Simulation summary

MgTi4S8 in R-3m by r²SCAN -> bulk modulus of elasticity 48.2 GPa
Rh3IrCu in P-1 by r²SCAN -> ρλ figure of merit along the worst transport axis 11.3 ×10⁻¹⁶ Ω m²